Computed values

At the DFT-r2SCAN level, the (112) surface of SrAg9Zn2 (I41/amd) shows a surface energy of 0.95 J/m^2. At the r2SCAN+U level, a (11̄0)-oriented surface of CuNbO₃F (P1̄) shows a surface energy of 0.82 J/m^2.